formula, symmetry, case, method, remark, result
α-alumina, #167, "F_O-Vac_O complex, spin-1/2 center with charge 0 and roughly C1 symmetry", PBEsol on HSE06 geometries, -, total spin population on the Al atoms 0.67 electrons; total spin population on the F atoms 0.09 electrons; total spin population on the O atoms 0.24 electrons
a-InGaZnO (In:Ga:Zn = 1:3:6), -, "O atom (bonded to 1 Ga and 2 Zn; 2.64 Å from the defect) at interstitial H (charge -1; as H on metal; nearest metals Ga at 1.6 Å, Zn at 1.9 Å, Zn at 2.6 Å, Ga at 2.7 Å and Ga at 3.1 Å)", r2SCAN, "not checked against measurements; a learned potential made the glass; usually not the lowest form at this charge; without the cell's charged background, about 0.2 eV higher per unit of positive charge; with the core hole its sign may differ", "O 1s XPS binding energy shift (initial-state approximation) referenced to the mean of all O sites in the defect-free film -0.21 eV; ΔEB(O 1s, initial state) with respect to the same site in the defect-free cell -0.12 eV"
H_i near the a-Al2O3/a-InGaZnO4 interface, -, "site in a-InGaZnO4 at 1.7 Å from interface no. 1, bound to 1 O in the +1 state and to 2 In in the -1 state", r2SCAN, one site in one model; shallow levels aren't counted, only stable charge state within the gap of amorphous InGaZnO4 1 e
H in an interstitial site of the Σ3 (112)[1-10] symmetrical tilt boundary in CsCl-structured IrAl, -, "energetically preferred site, 0.88 nm² of boundary area per solute atom", r2SCAN, -, shortest H-Ir distance from the solute 1.72 angstrom; shortest H-Al distance from the solute 2.20 angstrom; Bader partial charge of the H impurity atom -0.32 e; Voronoi volume of the H solute 8.4 Å3
MnP-type palladium monogermanide, -, "r²SCAN meta-GGA geometry, axes labelled c, a, b from longest to shortest", r2SCAN, -, Sharvin conductance per unit area through the (001) plane 0.402 ×10¹⁵ S/m²; Sharvin conductance per unit area through the (100) plane 0.524 ×10¹⁵ S/m²; Sharvin conductance per unit area through the (010) plane 0.489 ×10¹⁵ S/m²; Sharvin conductance per unit area through the (110) plane 0.522 ×10¹⁵ S/m²; Sharvin conductance per unit area through the (101) plane 0.506 ×10¹⁵ S/m²; Sharvin conductance per unit area through the (011) plane 0.481 ×10¹⁵ S/m²
amorphous In-Ga oxide (In:Ga = 1:1), -, "Ga atom (neighbours O at 1.82, 1.84, 1.90 and 1.91 Å; nearest metal In at 3.17 Å; 2.36 Å from the defect) at interstitial H (charge +1; as a hydroxyl; nearest metals Ga at 2.4 Å, In at 2.7 Å, Ga at 3.0 Å, Ga at 3.0 Å and In at 3.1 Å)", HSE06 ΔSCF on r2SCAN geometries, "not checked against measurements; a learned potential made the glass; without the cell's charged background, about 0.2 eV higher per unit of positive charge", ΔEB(Ga 2p) with respect to the pristine-film Ga average 0.61 eV
In2O3 in the amorphous phase, -, "O atom (neighbours In at 2.06 Å (which has 5 O), In at 2.07 Å (6 O), In at 2.12 Å (6 O)), melt-quench model no. 4, without defects", LAK ΔSCF on r2SCAN geometries, not checked against measurements; a learned potential made the glass, ΔEB(O 1s) with respect to the pristine-film O average -0.46 eV
the gas-phase dissociation HfCpF → HfF + Cp, -, -, ωB97M-V//ωB97X-D3(BJ), not checked against measurements; spin-contaminated, BDE at 0 K 4.26 eV
unmodified Cu2O (111) surface, -, "ordered monolayer of the carboxylic acid C19H38O2 (R-COOH → RCOO* + H*, R = octadecyl, H* on a surface anion), 4.84 molecules per square nanometre, with 3 in the computational cell", BEEF-vdW on rev-vdW-DF2 geometries, "not checked against measurements; a non-stoichiometric surface may be more stable; not every molecule is bonded to the surface; protons moved, so the layer isn't quite the equation's product; includes a rearrangement of the surface", grafting energy per molecule from the vapour onto the ungrafted surface (favourable when negative) -2.06 eV
gas-phase dissociative ionization e⁻ + InMe(nBu) → In(nBu)⁺ + CH3 + 2 e⁻, -, -, ωB97M-V//ωB97X-D3(BJ), not checked against measurements, thermochemical threshold at 0 K 8.04 eV
"Ce-substituted Pca2₁ Hf0.5Zr0.5O2, 6.25% of cation sites", -, "(111)-oriented film at +1% epitaxial strain, biaxial, one Hf15Zr15Ce2O64 special quasirandom structure, uniform switching through the Pbcm phase, oxygen ions passing through the cation planes", PBEsol, not checked against measurements, "switching barrier Eb 157.3 meV per formula unit; total energy change on polarization reversal with the dopant configuration frozen -3.0 meV per formula unit; c-axis spontaneous polarization, half the polarization change on switching 70.0 μC/cm²"
CsCl-type nickel beryllide, -, -, TASK, not checked against measurements; the lattice has imaginary phonons at 295 K in one or more functionals, ρ₀λ figure of merit in the constant-mean-free-path approximation 7.37 ×10⁻¹⁶ Ω m²